Computed values

SnGe9Si2 (space group P3m1), (0001) biaxial strain, ε = -1.2%
functional: GFN1-xTB (tight binding)
strain energy: 2.044 meV/atom
mean in-plane stress σ∥ (positive = tensile): -1.102 GPa

Y3Si6N11 (space group P4bm), (001) biaxial strain, ε = -1%
functional: MACE-MPA-0 (machine-learned potential)
strain energy: 2.752 meV/atom
mean in-plane stress σ∥ (positive = tensile): -3.710 GPa

TaScSbP (space group P-6m2), uniaxial strain ∥ [1-100]: +1.2%
functional: PET-OMat-S (machine-learned potential)
strain energy: 0.690 meV/atom
axial stress under uniaxial loading (tensile positive): 0.921 GPa

delafossite-type TaCuN2, uniaxial strain ∥ [1-100]: -1%
functional: PET-OMAD-S (machine-learned potential)
strain energy: 0.848 meV/atom
axial stress under uniaxial loading (tensile positive): -2.557 GPa

Al3In2P3As2 (space group R3m), (0001) biaxial strain, ε = +2.4%
functional: RPBE
strain energy: 12.11 meV/atom
mean in-plane stress σ∥ (positive = tensile): 3.106 GPa

rutile SnO2 (space group P42/mnm), +1.5% uniaxial strain along [001]
functional: revPBE
strain energy: 2.210 meV/atom
axial stress under uniaxial loading (tensile positive): 3.542 GPa

Ge5Si7 (space group Cm), (001) biaxial strain, ε = +0.5%
functional: MACE-MPA-0 (machine-learned potential)
strain energy: 0.434 meV/atom
mean in-plane stress σ∥ (positive = tensile): 0.643 GPa

In2Cu2Se3S (space group C2), uniaxial strain ∥ [010]: +0.8%
functional: SevenNet-l3i5+D3(BJ) (machine-learned potential)
strain energy: 0.147 meV/atom
axial stress under uniaxial loading (tensile positive): 0.247 GPa